- β-Si3N4 (space group P63/m), interstitial O, neutral, 1e20 defects/cm³: HSE06 (partly with r2SCAN force constants) + T-matrix and Boltzmann transport (remark: the same calculation in r2SCAN missed its lab check; this method makes the pure crystal's conductivity far too high) mean phonon-defect scattering rate from the force-constant change alone (2 THz) 0.11 ns⁻¹, mean phonon-defect scattering rate from the force-constant change alone (3 THz) 2.3 ns⁻¹, mean phonon-defect scattering rate from the force-constant change alone (4 THz) 2.0 ns⁻¹, mean phonon-defect scattering rate from the force-constant change alone (6 THz) 16 ns⁻¹, mean phonon-defect scattering rate from the force-constant change alone (8 THz) 44 ns⁻¹, mean phonon-defect scattering rate from the force-constant change alone (12 THz) 60 ns⁻¹
- amorphous InGaZnO4 of low density (4.75 g/cm³), 24 Ga atoms, defect-free, quenched sample 5: r2SCAN with semicore states (remark: such values missed their lab check; a learned potential made the glass) mean size of the quadrupole coupling C_Q of ⁷¹Ga (over all) 18.1 MHz, mean size of the quadrupole coupling C_Q of ⁷¹Ga (over the 20 bonded to 4 O) 19.1 MHz, mean size of the quadrupole coupling C_Q of ⁷¹Ga (over the 4 bonded to 5 O) 13.3 MHz
- yttrium aluminum garnet (Y3Al5O12), point defect Ta_Y: HSE (remark: the carriers may be the host's own; a charge may not be stable) lowest stable charge -1 e
- parallel-stacked bilayer MoS2 along the AbA BcB → AbA CaC sliding path, at +2% biaxial strain, sites lettered from the bottom, anions in capitals: DFT-LDA (remark: not checked against measurements) 2D elastic constant C11 of one layer 126.7 N/m, 2D elastic constant C12 of one layer 30.1 N/m
- iPrOH adsorbed on Si(100)-(2×1), with one Cl on each dimer atom, coverage 0.85 per nm², intact: r2SCAN+rVV10 (remark: not checked against measurements) adsorption energy (negative if bound) -0.29 eV
- gas-phase reaction InEt3 + NH3 → InEt2(NH2) + C2H6: transition-state theory on PBE0-D3(BJ) (remark: not checked against measurements; the barrier from the reactants' complex may be much higher) log10 of the rate per molecule in s⁻¹ under 100 Pa of the co-reactant (200 °C) -3.9, log10 of the rate per molecule in s⁻¹ under 100 Pa of the co-reactant (300 °C) -2.8, log10 of the rate per molecule in s⁻¹ under 100 Pa of the co-reactant (400 °C) -2.0
- gas-phase EI fragmentation ICN + e⁻ → [CI]⁺ + N + 2e⁻, parent molecule: cyanogen iodide: PBE0-D3(BJ)//ωB97X-D3(BJ) thermochemical threshold energy at 0 K 16.94 eV
- gas-phase ion-pair formation e⁻ + GaMe(OiPr) → Ga(OiPr)⁺ + CH3⁻ + e⁻: PBE0-D3(BJ)//ωB97X-D3(BJ) (remark: not checked against measurements) thermochemical threshold energy at 0 K 9.65 eV